DFT results

a-InGaZnO<sub>4</sub>, Zn atom (bonded to 4 O at 1.89 to 1.95 Å), defect-free, quenched sample 1 by r²SCAN with semicore states (remark: such values missed their lab check; a learned potential made the glass) → C_Q (e²qQ/h) of ⁶⁷Zn -12.1 MHz